According to r2SCAN molecular dynamics, one impact of a neutral 15 eV He atom on clean W(100) (incident along the normal, on a line that passes 1.87 Å from W at the top and 1.94 Å from W at the top, slab at 0 K) (remark: not checked against measurements; one trajectory, not a mean) has a He kinetic energy after reflection of 13.78 eV, a scattered He energy normalized to its incident energy of 91.9 %, an exit angle of the scattered He from the surface normal of 18 ° and a scattering angle of reflected He relative to the incident direction of 162 °.